crystal & case & theory & remark & standard Gibbs energy change (ΔG°, 25 °C) [kJ mol⁻¹] \\
\hline
aqueous conversion of [WO2(C6H5O3)(OH)(H2O)] (distorted octahedral, singlet, ligand bound by 1 carbonyl O and 1 phenolic O) to [WO2(C6H5O3)(OH)] (trigonal bipyramidal, singlet, ligand bound by 1 carbonyl O and 1 phenolic O) & balanced by liquid water; ligand, in any protonation state: maltolate & LC-ωPBE-D3(BJ)/SMD//B3LYP-D4 with no outer waters & not checked against measurements & 8.3 \\
aqueous conversion of [Co(C6H5N3)(H2O)5]³⁺ (octahedral, singlet, ligand bound by 1 ring N, protonated at ring N) to [Co(C6H5N3)(H2O)5]³⁺ (octahedral, quintet, ligand bound by 1 ring N, protonated at ring N) & ligand, in any protonation state: benzotriazole & ωB97M-V/SMD//B3LYP-D4 with no outer waters & not checked against measurements & 6.6 \\
the aqueous conversion of [Hf(O2)(OH)4(H2O)]²⁻ (distorted pentagonal bipyramidal, singlet, ligand bound by 2 O) to [Hf(O2)(OH)4]²⁻ (trigonal prismatic, singlet, ligand bound by 2 O) & balanced by liquid water; ligand, in any protonation state: peroxide & ωB97M-V/SMD//B3LYP-D4 with no outer waters & not checked against measurements & -5.8 \\
aqueous conversion of [Zn(C10H12N2O8)]²⁻ (distorted octahedral, singlet, ligand bound by 2 amine N and 4 carboxyl O) to [Zn(C10H12N2O8)(H2O)]²⁻ (octahedral, singlet, ligand bound by 2 amine N and 3 carboxyl O) & balanced by liquid water; ligand, in any protonation state: ethylenediaminetetraacetate & r2SCAN-D4/SMD//B3LYP-D4 with no outer waters & not checked against measurements & 11.3 \\
aqueous conversion of [VO(C6H7O7)(OH)(H2O)]⁺ (distorted octahedral, singlet, ligand bound by 1 alcohol O and 2 carboxyl O, protonated at carboxyl O ×3) to [VO(C6H7O7)(OH)(H2O)2]⁺ (octahedral, singlet, ligand bound by 1 alcohol O and 1 carboxyl O, protonated at carboxyl O ×3) & balanced by liquid water; ligand, in any protonation state: citrate & PBE0-D3(BJ)/SMD//B3LYP-D4 with no outer waters & not checked against measurements & 5.2 \\
aqueous conversion of [Co(HO2)2(H2O)3] (trigonal bipyramidal, quartet, ligand bound by 2 O, protonated at O ×2) to [Co(HO2)2(H2O)4] (octahedral, quartet, ligand bound by 2 O, protonated at O ×2) & balanced by liquid water; ligand, in any protonation state: peroxide & r2SCAN-D4/SMD//B3LYP-D4 with no outer waters & not checked against measurements & 14.9 \\
aqueous conversion of [SbCl(OH)2] (trigonal pyramidal, singlet) to [SbCl(OH)2(H2O)] (seesaw, singlet) & balanced by liquid water & ωB97M-V/SMD//B3LYP-D4 with 12 explicit outer waters and a learned potential's vibrations & not checked against measurements; unsure by about 10 kJ/mol & 2.0 \\
aqueous conversion of [Sr(HPO4)(H2O)7] (square antiprismatic, singlet, ligand bound by 1 phosphoryl O, protonated at phosphoryl O) to [Sr(HPO4)(H2O)6] (pentagonal bipyramidal, singlet, ligand bound by 1 phosphoryl O, protonated at phosphoryl O) & balanced by liquid water; ligand, in any protonation state: phosphate & r2SCAN-D4/SMD//B3LYP-D4 with no outer waters & not checked against measurements & 12.4 \\
aqueous conversion of [Ga(C2H7NO)(H2O)4]³⁺ (octahedral, singlet, ligand bound by 1 alcohol OH and 1 amine N, protonated at coordinated alcohol O) to [Ga(C2H8NO)(OH)(H2O)4]³⁺ (octahedral, singlet, ligand bound by 1 alcohol OH, protonated at amine N and coordinated alcohol O) & balanced by liquid water; ligand, in any protonation state: ethanolamine & LC-ωPBE-D3(BJ)/SMD//B3LYP-D4 with no outer waters & not checked against measurements & 9.8 \\
the aqueous conversion of [TaF(OH)5]⁻ (octahedral, singlet) to [TaOF(OH)3(H2O)]⁻ (octahedral, singlet) & balanced by liquid water & ωB97M-V/SMD//B3LYP-D4 with no outer waters & not checked against measurements & 2.7 \\
aqueous conversion of [Sb(C6H4O2)(OH)(H2O)] (seesaw, singlet, ligand bound by 2 phenolic O) to [Sb(C6H4O2)(OH)] (trigonal pyramidal, singlet, ligand bound by 2 phenolic O) & balanced by liquid water; ligand, in any protonation state: catecholate & PBE0-D3(BJ)/SMD//B3LYP-D4 with no outer waters & not checked against measurements & -4.2 \\
aqueous conversion of [Sc(C4H4O6)(H2O)4]⁺ (pentagonal bipyramidal, singlet, ligand bound by 1 alcohol OH and 2 carboxyl O, protonated at alcohol O and coordinated alcohol O) to [Sc(C4H4O6)(H2O)3]⁺ (octahedral, singlet, ligand bound by 1 alcohol OH and 2 carboxyl O, protonated at alcohol O and coordinated alcohol O) & balanced by liquid water; ligand, in any protonation state: L-tartrate & r2SCAN-D4/SMD//B3LYP-D4 with no outer waters & not checked against measurements & 15.5 \\
aqueous conversion of [Hf(CH3O3S)(OH)3(H2O)2] (distorted octahedral, singlet, ligand bound by 1 sulfuryl O) to [Hf(CH3O3S)(OH)3(H2O)3] (capped octahedral, singlet, ligand bound by 1 sulfuryl O) & balanced by liquid water; ligand, in any protonation state: methanesulfonate & r2SCAN-D4/SMD//B3LYP-D4 with no outer waters & not checked against measurements & 21.4 \\
aqueous conversion of [Ta(O2)2(OH)2(H2O)]⁻ (distorted pentagonal bipyramidal, singlet, ligand bound by 4 O) to [Ta(O2)2(OH)2]⁻ (trigonal prismatic, singlet, ligand bound by 4 O) & balanced by liquid water; ligand, in any protonation state: peroxide & r2SCAN-D4/SMD//B3LYP-D4 with no outer waters & not checked against measurements & 8.3 \\
aqueous conversion of [In(OH)(H2O)5]²⁺ (octahedral, singlet) to [In(OH)(H2O)4]²⁺ (trigonal bipyramidal, singlet) & balanced by liquid water & ωB97M-V/SMD//B3LYP-D4 with no outer waters & not checked against measurements & 26.5 \\
aqueous conversion of [Ge(C2O4)2(H2O)2] (octahedral, singlet, ligand bound by 4 carboxyl O) to [Ge(C2HO4)(C2O4)(OH)(H2O)2] (octahedral, singlet, ligand bound by 3 carboxyl O, protonated at carboxyl O) & balanced by liquid water; ligand, in any protonation state: oxalate & LC-ωPBE-D3(BJ)/SMD//B3LYP-D4 with no outer waters & not checked against measurements & 26.2 \\